Computed values

At the transition-state theory with Eckart tunneling on PW6B95-D3(BJ)//ωB97X-D3(BJ) level, the gas-phase oxidative addition Ru(C2H5)Cp(CO) + HI → RuH(C2H5)CpI(CO) (remark: the same calculation in ωB97M-V missed its lab check on rates; may be far slower at low pressure) shows a base-10 logarithm of the limiting high-pressure rate constant k_∞ in cm³ molecule⁻¹ s⁻¹ at 100 °C of -15.6, a base-10 logarithm of the limiting high-pressure rate constant k_∞ in cm³ molecule⁻¹ s⁻¹ at 200 °C of -15.1, a base-10 logarithm of the limiting high-pressure rate constant k_∞ in cm³ molecule⁻¹ s⁻¹ at 300 °C of -14.7 and a base-10 logarithm of the limiting high-pressure rate constant k_∞ in cm³ molecule⁻¹ s⁻¹ at 400 °C of -14.4.
At the harmonic transition-state theory on r2SCAN+rVV10//rev-vdW-DF2 level, the reaction Ru(cod)(CO)2* → Ru(CO)2* + cod* on Ru(0001) (cod: 1,5-cyclooctadiene) (remark: the same calculation in rev-vdW-DF2 missed its lab check on barriers; a much lower path may exist; DFT didn't follow the whole path; the saddle is mainly another motion than the bond's breaking) shows a log₁₀ of the forward rate constant k_f (s⁻¹) at 200 °C of -4.3, a log₁₀ of the forward rate constant k_f (s⁻¹) at 300 °C of -1.1, a log₁₀ of the forward rate constant k_f (s⁻¹) at 400 °C of 1.3 and a common logarithm of the rate constant of the back reaction in s⁻¹ per site, at 300 °C and unit coverages of -4.5.
At the transition-state theory on r2SCAN+rVV10 level, the reaction [C4H9S]* + HfCl4 → Cl* + [C4H9S]HfCl3 at a full inhibitor layer of butanethiol (bound by BuSH → C4H9S* + H*; 5.1 per nm²) on bare C54 TiSi2(001) surface (in-plane cell area 1.57 nm², pressure of the gas 10 Pa) (remark: not checked against measurements; a higher saddle may lie on the way; from a constrained structure, not a true saddle; other bonds change too; the slab has a lower form; with estimated vibrations) shows an Arrhenius activation energy of the reaction from the adsorbed state at 250 °C of 2.52 eV, a log10 of the frequency factor for reaction of the adsorbed molecule in s⁻¹ at 250 °C of 11.9, a log10 of the first-order rate constant for reaction of the adsorbed species, in s⁻¹, at 250 °C of -12.4, a log10 of the reverse rate constant in s⁻¹ at 250 °C of -2.7 and a log10 of the reaction probability at 250 °C of -26.1.
At the r2SCAN level, P substituting for Ir at the Σ3 (112)[1-10] symmetric tilt grain boundary in CsCl-type IrAl (substituting for Ir 1.4 Å from the boundary plane, one solute atom per 0.88 nm²) (remark: not checked against measurements) shows a segregation energy relative to a substitutional site in bulk IrAl (negative = favorable segregation) of -1.06 eV.
According to r2SCAN, Hg_Al in AlN (overall spin moment 1 μB when the defect charge is 0, 0 μB when it is -1) (remark: such values missed their lab check) has a PL FWHM (0 K, electron capture, initial charge 0) of 0.42 eV.
According to harmonic transition-state theory on RPBE//rev-vdW-DF2, the bond scission of adsorbed CCCHCHCHCO that gives CCHCHCHCC* and O* on copper (111) has a log₁₀ of the forward rate constant k_f (s⁻¹) at 200 °C of -9.0, a log₁₀ of the forward rate constant k_f (s⁻¹) at 300 °C of -5.6, a log₁₀ of the forward rate constant k_f (s⁻¹) at 400 °C of -3.1 and a common logarithm of the rate constant of the back reaction in s⁻¹ per site, at 300 °C and unit coverages of 5.2.
According to r2SCAN-D4//PBE0-D3(BJ), the gas-phase reaction NHCl2 → NCl2 + H (remark: not checked against measurements) has a bond dissociation enthalpy, ΔH_298 of 305.6 kJ mol⁻¹.
At the ωB97M-V/SMD//B3LYP-D4 level, the aqueous reaction HF + GeH(OH)2(GeH3) → H2 + GeF(OH)2(GeH3) (undissociated molecules at 1 mol/L in pure water, no explicit solvent) (remark: checked against only a few measurements; the continuum hydrates HF too weakly) shows a ΔG of reaction (25 °C) of -57.3 kJ mol⁻¹ and a Δ_rE (electronic) of -54.0 kJ mol⁻¹.
According to r2SCAN, an O atom (bonded to 1 In, 1 Ga and 2 Zn; 3.20 Å from the defect) at interstitial H (charge -1; as H on metal; nearest metals Ga at 1.6 Å, In at 2.9 Å, Zn at 2.9 Å, In at 3.1 Å and Zn at 3.1 Å) in a-InGaZnO4 (low density, 4.75 g/cc) (remark: not checked against measurements; a learned potential made the glass; the structure isn't a minimum in HSE06; usually not the lowest form at this charge; includes a lasting rearrangement of the glass; without the cell's charged background, about 0.2 eV higher per unit of positive charge; with the core hole its sign may differ) has an initial-state O 1s core-level binding energy shift relative to the O average in the defect-free film of 0.02 eV and an O 1s binding energy shift without final-state effects, relative to the same atom in the absence of the defect of -0.01 eV.
According to DD-RSH-CAM, Pt_i in quartz (SiO2) (P3221) (remark: a lower state may be missing; a further charge may be stable; this method missed its lab check) has a lowest charge state that is stable of -4 e.
At the LDA level, polar orthorhombic (Pca21) Hf0.5Zr0.5O2 with Ce on 3.12% of the cation sites (stress-free, one quasi-random Zr16Hf15CeO64 cell, single domain, axis 1 the long one and 3 along the polarization as counted from fluorite) (remark: not checked against measurements) shows a piezoelectric tensor component d33 of -3.3 pm/V, a piezoelectric tensor component d31 of -0.9 pm/V, a piezoelectric tensor component d32 of -2.3 pm/V, a piezoelectric tensor component d15 of -1.6 pm/V, a piezoelectric tensor component d24 of 8.3 pm/V and a d33,f with in-plane substrate clamping, along c of -4.43 pm/V.
At the RPBE//r2SCAN+rVV10 level, the etch step *AlCl + *OH + HF(g) + HF(g) → *AlCl-F + HF(g) + H2O(g) (HF turning OH into H2O, with a second HF as the proton's relay) on chlorinated α-Al2O3(0001) surface with 5.1 terminal Cl/nm² and 5.1 bridging OH/nm² (simulation box with 1.37 nm² in-plane area) (remark: not checked against measurements; includes a rearrangement after desorption; the product is barely a minimum) shows a total desorption energy of the two gaseous products of -1.58 eV.